Computed values

CaMgAg4 (space group F-43m) / GGA-PBEsol (remark: without LO-TO splitting) / highest Γ-point phonon frequency 234 1/cm
NaNbO3 (space group P4mm) / HSE06 (remark: without LO-TO splitting) / highest Γ-point phonon frequency 690 1/cm